Computed values

r²SCAN+rVV10 predicts that wz-AlN:B,La with 8.33% B and 8.33% La as percentages of all cation sites (σ = 0, Al$_{40}$B$_{4}$La$_{4}$N$_{48}$ SQS (one configuration), homogeneous P reversal, wurtzite → h-BN-like → inverted wurtzite) has a mean displacement of the anion sublattice relative to the cation sublattice of 1.175 Å and a Z* of an anion averaged over its travel of -2.96 e.
r2SCAN predicts that an O atom (bonded to 2 In, 1 Ga and 1 Zn; 2.52 Å from the defect) at interstitial H (charge -1; as H on metal; nearest metals Ga at 1.9 Å, Ga at 2.0 Å, In at 2.0 Å, Zn at 2.6 Å and In at 3.3 Å) in amorphous In-Ga-Zn oxide (In:Ga:Zn = 2:3:1) (remark: not checked against measurements; a learned potential made the glass; usually not the lowest form at this charge; without the cell's charged background, about 0.2 eV higher per unit of positive charge; with the core hole its sign may differ) has an O 1s binding energy shift in the initial-state approximation, relative to the O mean in the pristine film of 0.54 eV and an initial-state contribution to the O 1s binding energy shift, referenced to the same atom with no defect present of -0.02 eV.
B3LYP-D4/C-PCM gives the first transition state in the aqueous cleavage of the Sc-O bond of Sc(OH)2(H2O)-OSi(OH)3 (a cluster model of a silicate of Sc) by HF (3 further explicit waters, etchant at 1 mol/L, a path on which the metal first binds the new group; at this point: Sc-F forms) a Sc-O bond distance (bond to the leaving group) of 1.953 Å, a magnitude of the imaginary frequency ν‡ of 103 cm^-1, an internuclear distance of the nascent Sc–F bond of 2.904 Å and a bond angle between the attacking and departing groups of 86 deg.
RPBE ΔSCF on r²SCAN+rVV10 geometries predicts that a C atom (bonded to 3 H and C; one of 4 alike) of intact adsorbed Hf(NEtMe)4 on bare, unpassivated NiSi(010) (space group No. 62, Pnma setting, b shortest) (θ = 0.44 nm⁻²) (remark: not checked against measurements; the thin slab distorts; the surface is metastable, as it has a lower form; a charge-transfer final state, so the main line may lie higher) has a core-level C 1s binding-energy shift (relative to C bonded to 3 H and C in gaseous Hf(NEtMe)4, after adding the adsorbate-free surface's work function) of 0.45 eV.